{"formula": "OH-terminated SiO2(101) (α-cristobalite, single silanols, 4.9 OH nm⁻²)", "case": "etch step (*CH2)SiF2(CH3) + HCl(g) → *CH3 + SiClF2(CH3)(g) (HCl breaking the last Si-C back bond), supercell cross-section 1.63 nm²", "xc": "rev-vdW-DF2//r2SCAN+rVV10", "remark": "r2SCAN+rVV10 missed its lab check on barriers", "activation barrier (from the adsorbed state) [eV]": 1.74, "transition-state energy (relative to the separated reactants) [eV]": 1.30, "reverse barrier (from the adsorbed products) [eV]": 2.28}
{"formula": "Si(100)-(2×1), with one H on each dimer atom", "case": "reaction Si-H* + Hf(MeCp)2Me(OMe) → Si-Hf(MeCp)2(OMe)* + CH4 (Hf(MeCp)2Me(OMe) = methoxo(methyl)bis(methylcyclopentadienyl)hafnium), 1.18 nm² cell", "xc": "ωB97M-V//r2SCAN+rVV10", "remark": "r2SCAN+rVV10 missed its lab check on barriers", "activation barrier (from the adsorbed state) [eV]": 1.68, "transition-state energy (relative to the separated reactants) [eV]": 0.83}